Calculated properties

Task: estimate the r2SCAN result for the yttrium iron aluminum carbide YFe2Al2C (space group No. 123).
Answer: CIELAB lightness L* 72, CIE a* 2, yellowness (b*) 2 and CIELAB chroma C* 3

Task: estimate the r2SCAN result for the yttrium ruthenium rhodium boride YRuRhB2 (space group No. 119).
Answer: CIELAB lightness L* 71, CIE a* -1, yellowness (b*) 1 and CIELAB chroma C* 1

Q: What does r2SCAN give for Mg6NiRh2 (space group P42/mnm)?
A: The CIELAB lightness L* is 77, the CIE a* is 0.00, the yellowness (b*) is 4 and the CIELAB chroma C* is 4.

Task: estimate the r2SCAN result for HfRh2Ag (space group P4/mmm).
Answer: CIELAB lightness L* 79, CIE a* -1, yellowness (b*) -4 and CIELAB chroma C* 4

Q: What does r2SCAN give for SrAu2InAl intermetallic (space group No. 119)?
A: The CIELAB lightness L* is 86, the CIE a* is -6, the yellowness (b*) is 9 and the CIELAB chroma C* is 11.

Task: estimate the r2SCAN result for Sr2Ag4Zn3Sn (space group P-4m2).
Answer: CIELAB lightness L* 91, CIE a* -1, yellowness (b*) 4 and CIELAB chroma C* 4

Task: estimate the r2SCAN result for the palladium gold oxide PdAuO2 (space group No. 12).
Answer: CIELAB lightness L* 66, CIE a* 1, yellowness (b*) 10 and CIELAB chroma C* 10

Task: estimate the r2SCAN result for CaMg4Ga2 intermetallic (space group No. 136).
Answer: CIELAB lightness L* 86, CIE a* -2, yellowness (b*) 1 and CIELAB chroma C* 2